Al3NiPt4 [I4/mmm, no. 139] was studied in LDA (remark: doubtful: it includes the strain energy of another functional's geometry), where its formation energy referenced to the P4/mmm phases of NiPt and AlPt equals -121.3 meV atom⁻¹.